| Formula | Case | Theory | Remark | Result |
|---|---|---|---|---|
| rock salt-type GaN:Li,Ta (8.33% Li, 8.33% Ta, relative to all cations) | stress-free, one quasi-random Ga40Li4Ta4N48 cell | r²SCAN+rVV10 | - | average Bader charge per Ga atom 1.75 e; average Bader charge per Ta atom 2.65 e; average Bader charge per Li atom 0.89 e; average Bader charge per N atom -1.75 e |
| baddeleyite (O2Zr) | N(O)-Y(Zr) complex, charge +1, spin 1/2, on the O site with 3 Zr at a mean 2.09 Å, about C1 symmetry, nucleus: O with 3 Zr at 2.07 to 2.12 Å, 2.71 Å from the atom with the most spin | DD-PBE0 on HSE06 geometries | - | ¹⁷O Fermi contact term -8.91 MHz; anisotropic ¹⁷O hyperfine coupling constant b (A∥ = a + 2b) -4.70 MHz; quadrupolar coupling constant χ of oxygen-17 -0.94 MHz; Voronoi spin population of the atom 0.027 electrons |
| the aqueous cleavage of the Si-O bond of Si(CH3)(OH)2-OSiH3 (a cluster model of a low-k organosilicate) by H3PO4 | 2 further explicit waters, etchant at 1 mol/L, associative path | ωB97M-V/SMD//B3LYP-D4 | this method missed its lab check | gas-phase electronic contribution to the activation free energy at 25 °C -24.3 kJ mol⁻¹; continuum solvation term of the activation Gibbs energy ΔG‡ at 25 °C 50.1 kJ mol⁻¹; ZPE contribution to ΔG‡ at 25 °C 1.1 kJ mol⁻¹; thermal enthalpy contribution to ΔG‡ at 25 °C -0.3 kJ mol⁻¹; −TΔ‡S (25 °C) 52.8 kJ mol⁻¹ |
| amorphous Ga-Zn oxide (Ga:Zn = 2:1) | Ga atom (neighbours O at 1.79, 1.84, 1.88 and 1.90 Å; nearest metal Zn at 2.89 Å; 2.29 Å from the defect) at interstitial H (charge +1; as a hydroxyl; nearest metals Ga at 2.3 Å, Zn at 2.4 Å, Ga at 2.5 Å, Ga at 2.5 Å and Zn at 2.6 Å) | HSE06 ΔSCF on r²SCAN geometries | not checked against measurements; a learned potential made the glass; without the cell's charged background, about 0.2 eV higher per unit of positive charge | EB(Ga 2p) − ⟨EB(Ga 2p, defect-free film)⟩ 0.22 eV |